Calculated properties

When Rh4PtGa5 [P4/mmm] is calculated with r2SCAN+SOC, the density of states within about 0.4 eV of the Fermi level is 0.323 states/eV per atom.
We ran r2SCAN on Br replacing S (Br_S) (site 4 of 4) in monoclinic RbIn5S8 [C2/m] (1 in 16) and found that its lattice constant a is 19.49 Å, its lattice constant b is 3.861 Å, its lattice constant c is 9.613 Å, its mean distance from the doped site to its 3 nearest neighbours is 2.948 Å and its change in volume per atom is 2.926 %.